AlMoO4 (space group Cmmm) was studied in r2SCAN meta-GGA, where its shear modulus equals 136 GPa and its Young's modulus equals 344 GPa.

RaCN2 (space group I4/mcm) was studied in r2SCAN meta-GGA, where its shear modulus equals 25 GPa and its Young's modulus equals 66 GPa.